1. Mg2CdAs2 [P3m1]: r2SCAN+rVV10 bulk modulus K 61 GPa